Computed values

compound; symmetry; case; functional; result
Sr₄MgSiTe₂Se; P4/nmm; -; r²SCAN+rVV10; calculated electronic band gap 0.00 eV
Hf₇WGa₈Ge₈; Pm; -; r2SCAN; "crystallographic density Dx 10.29 g/cm^3; E_hull (compound itself excluded from the hull) 56 meV atom⁻¹; E_coh 4.85 eV atom⁻¹; total DOS at the Fermi energy 0.32 per eV per atom"
AgZn2GaSe4; I-42m; -; r2SCAN; magnetic moment 0.00 Bohr magnetons per atom
hexagonal tungsten disilicide(0001) surface; -; -; r²SCAN+rVV10; specific surface energy 2.33 J/m^2
WOs₂Ir; P2/m; -; r2SCAN; E_f -0.13 eV atom⁻¹
Zr3Ti2Ge3; P63/mcm; -; r2SCAN; K0 134 GPa
KTaWMoSe₆; P6̄; no spin; r²SCAN+rVV10; E_f -0.91 eV atom⁻¹
BaCo₂Si₂(001) surface; I4/mmm; another cut, no spin; r2SCAN; specific surface energy 1.11 J/m^2
CaMgSnS₄; Pnma; -; mBJ; calculated TB-mBJ bandgap 3.23 eV
Zr₄Te₈F; P3m1; -; r2SCAN; "crystallographic density Dx 5.85 g/cm^3; E_coh 4.36 eV atom⁻¹; total DOS at the Fermi energy 0.333 per eV per atom"
Mn₂Sc₃AlO₈; P2₁/m; -; r²SCAN+U; "largest atomic magnetic moment 4.30 μB; net magnetization 0.00 T; energy of the lowest non-ferromagnetic order relative to the ferromagnetic state -26 meV per magnetic atom"
Mg₁₅BeO₁₆; Cm; -; r²SCAN0; magnetic moment 0.00 Bohr magnetons per atom